Simulation summary

Calculations on Sc2InN3 (space group I4/mmm) (+0.75% equibiaxial strain in (001)) with r²SCAN yield a calculated band gap E_g of 1.0 eV. With HSE06, we obtain for caesium potassium antimonide (CsK2Sb) (space group Fm-3m) (-2% equibiaxial strain in (001)) a calculated band gap E_g of 1.7 eV. In experiments on CsK2Sb (cubic, AlCu2Mn type, Fm-3m), the band gap is 1.0 eV (p-type). Calculations on CaGa2P2O7 (space group R32) with HSE06 yield a calculated band gap E_g of 5.1 eV. Calculations on ordered ScZn0.75Cd0.25Sn (space group Imm2) with N12 yield a calculated band gap E_g of 0.0 eV. Calculations on Zr2SiN (space group R-3m) (lattice parameters set to Zr2AlN values) with MS0 yield a calculated band gap E_g of 0.0 eV. Calculations on Hf2Ta2C3 (space group I4/mmm) with HSE06 yield a calculated band gap E_g of 0.0 eV. Calculations on AgGa2AsS2 (space group I-4m2) (under 1 GPa) with HSE06 yield a calculated band gap E_g of 1.2 eV. Calculations on HfZrTiTe6 (space group P312) with HSE06+D3(BJ) yield a calculated band gap E_g of 0.0 eV.